## Rh (Fm-3m, #225), freestanding [100]-oriented nanowire, 0.98 nm in diameter,, 21 atoms per repeat, 300 K, current along the wire
DFT-r2SCAN results
remark: not checked against measurements; magnetic here, unlike the bulk, perhaps spuriously; functionals differ widely on its moments
conductance in the ballistic limit (Fermi energy shifted by -0.2 eV): 8.73 G₀
conductance in the ballistic limit (Fermi energy shifted by -0.1 eV): 10.7 G₀
conductance in the ballistic limit (Fermi energy shifted by +0.1 eV): 8.61 G₀
conductance in the ballistic limit (Fermi energy shifted by +0.2 eV): 7.75 G₀

## SiC (F-43m), C vacancy at the Si core of the Lomer edge dislocation, Burgers vector 1/2⟨110⟩, line along ⟨110⟩, glide plane (001), core structure: 5/7 ring, one defect per 12.3 Å of line
DFT-r2SCAN results
remark: this method missed its lab check in Si; the crystal between the cell's cores is strongly sheared
defect–dislocation interaction energy, attraction counted as positive, Fermi energy 0.34 eV above the valence band edge: 1.51 eV
defect–dislocation interaction energy, attraction counted as positive, Fermi energy 1.66 eV above the valence band edge: 2.31 eV

## Si-alloyed polar Pca2₁ ZrO₂ with Si on 6.25% of cation sites, (111) film at +1% biaxial strain, one quasi-random Zr30Si2O64 cell, lowest unconstrained path found for polarization reversal in 32 formula units
DFT (LDA) results
remark: not checked against measurements; the polar phase is strongly distorted; the path passes a structure below both polar states
energy barrier to polarisation reversal, ΔEb: 4.6 meV per formula unit

## Mn impurity replacing Hf at the 180° DW on (010) in the polar o-phase (Pca2_1) of Hf₀.₅Zr₀.₅O₂, with the tetragonal pattern reversed and the polar layers in register, which is locally Pbca, cations ordered in planes that alternate along c, charge 0, defect at (0, 0, 0) of the non-polar parent's cell, one defect per 53 Å² of wall, wall moving with oxygen crossing the cation plane
PBEsol on r²SCAN+rVV10 geometries results
remark: not checked against measurements
energy barrier for the domain wall to step through the defect in the easier direction: 0.651 eV
energy barrier for the domain wall to step through the defect in the harder direction: 0.888 eV
overall energy barrier for the domain wall to pass the defect, easier direction: 0.964 eV
ΔE_barrier for the DW to pass the defect, overall, harder direction: 0.964 eV
total barrier to moving the same area of domain wall with no defect present: 0.729 eV

## anatase TiO₂, Sn_Ti, in its lowest form at each charge
DFT-HSE06 results
remark: the supercell may bias an open shell's anisotropy; not checked against measurements
lowest eigenvalue of the elastic dipole tensor in charge state +1, with the Fermi level at the VBM (positive for lattice expansion): 8.3 eV
intermediate principal value of the force dipole tensor (elastic dipole, positive for dilation of the crystal) in the +1 charge state, EF at the valence band top: 10.7 eV
largest eigenvalue of the defect force-dipole tensor at charge +1, with the Fermi level at the valence band edge (positive when the defect expands the lattice): 14.2 eV

## gaseous CF3CF2CH3, name: 1,1,1,2,2-pentafluoropropane
ωB97M-V//ωB97X-D3(BJ) results
remark: unsure, as CCSD(T) disagrees
vertical ionization potential: 12.78 eV

## CoH(PF₃)(ads) → Co(PF₃)(ads) + H(ads) on the Co(0001) surface
harmonic transition-state theory on RPBE//rev-vdW-DF2 results
remark: a bond is so stretched that an adsorbate may be little more than its pieces; a ligand is bound by another atom than usual
log10 of the reverse rate constant in s⁻¹ at 300 °C, per site at unit coverages: 11.3

## polar orthorhombic (Pca21) HfO2 with In on 12.5% of the cation sites and compensating vacancies on 3.12% of the O sites, stress-free, one quasi-random Hf28In4O62 cell
DFT-PBEsol results
remark: not checked against measurements
lattice parameter a: 5.231 Å
b-axis length: 5.042 Å
lattice constant c: 5.073 Å

## aqueous-phase conversion of [TaCl(OH)₄(H₂O)] to [TaCl₂(OH)₃(H₂O)] with uptake of Cl⁻ and H⁺ and release of H₂O
ωB97M-V/SMD//B3LYP-D4 with 12 explicit outer waters results
remark: not checked against measurements, and ωB97M-V/SMD's mean absolute error on binding constants is 1.8 log units
log Keq at 25 °C: -4.3
ΔrG° at 25 °C: 24.8 kJ mol⁻¹

## Ti₃AlC(001)/a-HfO₂/Ti₃AlC(001) stack, O atom (bonded to 1 Si at 1.65 Å and 2 Hf at 2.04 to 2.15 Å; bonded to the added Si; 4.6 Å into the amorphous HfO2 from the electrode's outer plane) at Si on Hf's site (3.2 Å into the amorphous HfO2 from the electrode's outer plane) in a stack
LAK ΔSCF on r²SCAN geometries results
remark: atoms' shifts narrowly missed their lab check; one small model of the interface; the stack's own moments are left out
O 1s binding energy shift with respect to the same atom without the defect: 1.56 eV

## dissociative electron attachment to gas-phase MnI(CO)₅ producing MnI(CO)₄⁻ and CO
ωB97M-V//ωB97X-D3(BJ) results
remark: not checked against measurements
thermodynamic threshold energy at 0 K: -1.09 eV

## one Ni atom on free-standing monolayer h-BN with a 21.8° tilt boundary of pentagons and heptagons, with B-B bonds, where it lands from below
r²SCAN+rVV10 results
net atomic charge of Ni from Bader analysis: 0.35 e
Hirshfeld spin population of Ni, N↑ − N↓: 0.00 Bohr magnetons
total magnetisation: 0 Bohr magnetons
minimum Ni–B separation: 2.09 Å
minimum Ni–N separation: 2.10 Å

## OSG (SiCOH) with two methyl groups per three Si atoms (modeled as Si₂₇C₁₈O₄₅H₅₄), reaction Si-O + NH3 → Si-NH2 + H-O of one molecule with one Si-O bond, at one 1.64 Å bond picked for a low transition state, with the attacked Si bonded to 3 O and 1 C, and the leaving O to 2 Si at an angle of 130° to the bond, before the molecule comes
r²SCAN+rVV10 results
remark: the glass is a bond-switching model
Bader effective charge of the Si being attacked: 3.15 e
AIM charge on the departing oxygen atom: -1.63 e

## Hf2=O• dangling bond near the a-HfO₂/1L MoS₂ interface, 1.2 Å into the amorphous HfO2 from interface 1
HSE06+D3(BJ) results
remark: one site in one model; this method missed its lab check
thermodynamic charge transition level ε(0/-1) relative to the valence band maximum of monolayer MoS₂: 0.43 eV
transition level below conduction band of monolayer MoS2 (0/-1): 1.69 eV
(0/-1) charge transition level above the VBM of amorphous HfO₂: 1.26 eV
energy from the 0/-1 transition level up to the amorphous HfO₂ CBM: 4.30 eV

## Ge (Fd-3m, #227), F on an interstitial site at the Shockley partial with a 30° angle between Burgers vector and dislocation line, Burgers vector 1/6⟨112⟩, line along ⟨110⟩, glide plane (111), core structure: glide set, with its core atoms paired along the line, one defect per 16.1 Å of line
DFT-r2SCAN results
d_min(F–X) in bulk, X = any neighboring atom, charge state -1: 2.42 Å
Lowdin charge of F, bulk defect in charge state -1: -0.58 e

## In₂O₃ with an amorphous structure, In atom (with a share of the trapped electrons; neighbours O at 2.18, 2.19, 2.20 and 2.25 Å; nearest metal In at 3.04 Å; 2.29 Å from the defect) at interstitial H (charge -1; as a hydroxyl; nearest metals In at 2.3 Å, In at 2.6 Å, In at 2.7 Å, In at 2.8 Å and In at 3.0 Å)
r²SCAN ΔSCF results
remark: not checked against measurements; a learned potential made the glass; it may ionize in a larger cell; metals trap two of the electrons, and in HSE06 such forms are almost never as stable as charge +1; includes a lasting rearrangement of the glass; without the cell's charged background, about 0.2 eV higher per unit of positive charge
indium 3d core-level binding energy minus its mean value in the film without defects: 0.04 eV

## underdense amorphous InGaZnO₄ of density 4.75 g/cm³, O atom (bonded to 2 Ga and 1 Zn; 2.99 Å from the defect) at an O vacancy holding one H (charge -1; as H on metal; the missing O was bonded to 1 In, 1 Ga and 1 Zn; nearest metals In at 2.0 Å, Zn at 2.0 Å, Ga at 2.0 Å, Ga at 3.0 Å and Zn at 3.7 Å)
DFT-r2SCAN results
remark: such values missed their lab check; a learned potential made the glass; it may ionize in a larger cell; metals trap two of the electrons, and in HSE06 such forms are almost never as stable as charge +1
oxygen-17 quadrupolar coupling C_Q: 5.04 MHz
asymmetry parameter η of the electric field gradient tensor: 0.33

## a single Mo adatom on Al(110)
transition-state theory on PBEsol with r²SCAN+rVV10's prefactor results
remark: the same calculation in r2SCAN+rVV10 missed its lab check on barriers; the adatom is metastable, as it's lower once it enters or rearranges the surface
jump rate per path in the next-easiest direction after the easiest at 25 °C: 2.7e-26 s⁻¹
jump rate per path in the next-easiest direction after the easiest at 100 °C: 1.3e-18 s⁻¹
jump rate per path in the next-easiest direction after the easiest at 250 °C: 7.6e-10 s⁻¹
jump rate per path in the next-easiest direction after the easiest at 400 °C: 5.5e-05 s⁻¹

## vacuum-separated ZrO₂ (100) slab containing 6 cation planes and constructed from the antipolar orthorhombic structure (space group Pbca), indexed on a 10.1 × 5.3 × 5.1 Å cell, with 2 × (O replaced by 2 F) on each face per 27 Å² cell
HSE06 on r²SCAN+rVV10 geometries results
remark: not checked against measurements; the k-mesh can miss a band edge
electron affinity from the bulk CBM, averaged over both surfaces: 3.37 eV

## ligand redistribution PtCl₂(CO)₂(g) + SiH₂Cl₂(g) → PtHCl(CO)₂(g) + SiHCl₃(g)
CCSD(T)//ωB97X-D3(BJ) results
remark: not checked against measurements
ΔHr(T = 298 K): -70.9 kJ mol⁻¹

## amorphous Al2O3 with 7.2 OH per nm², reaction O-H* + Zr(NMe2)4 → O-Zr(NMe2)3* + HNMe2 (Zr(NMe2)4 = tetrakis(dimethylamido)zirconium), 1.11 nm² cell, gas at 10 Pa
transition-state theory on rev-vdW-DF2//r²SCAN+rVV10 results
remark: this method missed its lab check on sticking probabilities; crowded by its periodic images; includes a surface proton's move; one patch of a glass that a learned potential made; the slab has a lower form
Arrhenius activation energy of the reaction from the adsorbed state at 250 °C: 0.06 eV
base-10 logarithm of the unimolecular rate constant from the adsorbed state in s⁻¹ at 250 °C: 11.2

## (2×1) Si(001) with H termination everywhere else, band of the antisymmetric Ge-Si stretch of Si bonded to two Cl and two Ge (one mode per cell) at the reacting site after the step SiCl2(g) → SiCl2* (at the two atoms of one dimer (bare Ge and bare Ge)), 2.4 nm² cell
DFT-PBEsol results
remark: not checked against measurements; the product may have lower forms
per-cell infrared absorption intensity for light polarized normal to the surface: 0.0 km/mol

## monoclinic (P21/c) HfO2 with Ca on 3.12% of the cation sites and compensating vacancies on 1.56% of the O sites, clamped to the polar phase's (111) plane at -1% biaxial strain, in its own lowest orientation, one quasi-random Hf31CaO63 cell
DFT-PBEsol results
remark: not checked against measurements; the monoclinic phase is strongly distorted
short lattice constant of the pseudocubic cell: 5.042 Å
intermediate pseudo-cubic cell parameter: 5.152 Å
largest of the three pseudocubic cell lengths: 5.367 Å

## elementary step Al(CH₃)₂Cl* + * → Al(CH₃)Cl* + CH₃* on Cu(111)
harmonic transition-state theory on rev-vdW-DF2 results
remark: this method missed its lab check on barriers
base-10 logarithm of the forward reaction rate constant in s⁻¹ at 200 °C: 7.8
base-10 logarithm of the forward reaction rate constant in s⁻¹ at 300 °C: 8.7
base-10 logarithm of the forward reaction rate constant in s⁻¹ at 400 °C: 9.3
log10 of the reverse rate constant in s⁻¹ at 300 °C, per site at unit coverages: 10.9
log10 of the fraction of gas-phase collisions with the surface that lead to reaction at 300 °C: -0.2

## gaseous In(CH2Ph)Cl2, name: (benzyl)dichloroindium
binary-encounter-Bethe (BEB) theory on Hartree-Fock orbitals with an ωB97M-V threshold results
remark: not checked against measurements
total EI cross section (70 eV): 24.1 Å²
total EI cross section (100 eV): 23.5 Å²
total EI cross section (200 eV): 18.7 Å²
total EI cross section (500 eV): 11.1 Å²
total EI cross section (1000 eV): 6.77 Å²

## GaAs (F-43m, #216), ordered Sb-for-As substitution (1 per 4 As sites), neutral Ga4As3Sb cell of symmetry P-43m, in shear on (111) along [11-2], other stresses relaxed
DFT-r2SCAN results
Ga-As bond length (most elongated bond of this type) under a shear strain of 17.5%: 2.528 Å
Ga-As bond length (most elongated bond of this type) under a shear strain of 21%: 2.538 Å
Ga-As bond length (most elongated bond of this type) under a shear strain of 24.5%: 2.545 Å
Ga-As bond length (most elongated bond of this type) under a shear strain of 28%: 2.552 Å
Ga-As bond length (most elongated bond of this type) under a shear strain of 31.5%: 2.557 Å
Ga-As bond length (most elongated bond of this type) under a shear strain of 35%: 2.565 Å

## aqueous cleavage of the P-O bond of PO(OH)2-OPO(OH)2 (a cluster model of phosphosilicate glass) by water (helped by H3PO4), 3 further explicit waters, etchant at 1 mol/L, direct path with no adduct
ωB97M-V/SMD//B3LYP-D4 results
remark: this method missed its lab check
electronic energy of the entrance-channel complex relative to the separated-reactant asymptote: -107.9 kJ mol⁻¹
electronic energy of the transition state relative to the separated reactants (P-O forms, P-O breaks and 2 H transfers): 13.4 kJ/mol
relative electronic energy of the product complex (separated reactants set to zero): -126.9 kJ mol⁻¹

## aqueous cleavage of the Si-O bond of Si(CH2NH2)(OH)2-OSiH3 (a cluster model of a low-k film or a silane's monolayer) by HF, 3 further explicit waters, etchant at 1 mol/L, associative path
B3LYP-D4/C-PCM results
remark: this method missed its lab check
Gibbs free energy increase at 25 °C between the two points that define the ωB97M-V barrier: 68.4 kJ mol⁻¹

## alpha-quartz GeO2 (P3121), F on O's site, in its lowest form at each charge
DD-r²SCAN results
remark: not checked against measurements
ε(+/-) − Ev: 5.57 eV
pressure coefficient of the (+1/-1) charge transition level with respect to the valence band edge: 5 meV/GPa
pressure dependence of the (+1/-1) level depth below EC, d(EC − ET)/dP: 43 meV/GPa

## wurtzite Al₀.₆₇Sc₀.₃₃N alloyed with B at 8.33% of the cation sites, (0001) film at -3% biaxial strain, one quasi-random Al28Sc16B4N48 cell
r²SCAN+rVV10 results
(Z*11 + Z*22)/2 of N, mean, with axis 3 along c: -2.79 e
mean BEC of N along c: -2.88 e

## RhSi (Pnma, #62), Siᵢ
PBEsol + defect scattering theory results
remark: not checked against measurements; only the initial slope, as a whole at.% may add far less; may not be converged with the cell's size; may depend on the cell's size
average residual resistivity per at.% over crystal directions, dilute limit: 197 μΩ cm per at.%

## Al₂O₃ layer on the (0001) surface of Al₀.₂₅Ga₀.₇₅N, Al atom (bonded to 3 O at 1.75 to 1.85 Å and 1 N at 1.88 Å; 3.6 Å from the defect's centre; 0.8 Å into the amorphous Al2O3 from the interface at the N face (000-1) of Al0.25Ga0.75N) at an O vacancy (charge 0; 2.9 Å into the amorphous Al2O3 from the interface at the N face (000-1) of Al0.25Ga0.75N) in a stack
HSE06 ΔSCF results
remark: atoms' shifts narrowly missed their lab check; one small model of the interface; the glass has partly ordered; the frozen core made Al's shifts 12% off in test molecules; includes this model's interface dipole
Al 2p core-level shift relative to the mean binding energy inside defect-free Al₀.₂₅Ga₀.₇₅N: 1.04 eV